compound & symmetry & system & theory & remark & result \\
\hline
CuIn$_{2}$Se$_{3}$Cl & Cm, No. 8 & (010) surface plane, 4.1 Å slab & r2SCAN+D3(BJ)-ATM & doubtful: it includes the strain energy of another functional's geometry & surface energy per unit area 0.42 J m⁻² \\
MgY$_{2}$Rh$_{3}$ & P$\bar{3}$m1, No. 164 & - & r²SCAN & - & lattice parameter along the a axis 4.692 Å; c-axis lattice parameter 11.50 Å \\
IrCo & Pnma, No. 62 & - & PBEsol & - & magnetic moment per atom 0.64 Bohr magnetons per atom \\
InGeS$_{3}$ & P$\bar{3}$1m, No. 162 & nanosheet, 1L & PBEsol+D3(BJ) & - & formation energy -0.48 eV/atom \\
CoPd$_{5}$As & P4/mmm, No. 123 & - & r²SCAN & - & density of states within about 0.4 eV of the Fermi energy 0.419 states/eV per atom; maximum atom-resolved spin moment 2.481 Bohr magnetons \\
Ta$_{3}$Al$_{2}$C & P4$_{1}$32, No. 213 & Sc at the Ta position, 1 out of 12 & MS-B86bl & - & theoretical E$_{gap}$ (HOMO-LUMO) 0.000 eV \\
CaIrGa3 & I4mm & - & PET-MAD-S 1.6 (machine-learned potential) & - & wavenumber of the lowest-lying optical phonon at the Brillouin zone centre (negative if imaginary) 83.66 cm⁻¹ \\
Y$_{5}$Cu$_{4}$Ga & P4/mmm, No. 123 & Si at the Ga position, 1 out of 4 & optPBE-vdW & - & density of states within about 0.4 eV of the Fermi energy 0.756 states/eV per atom \\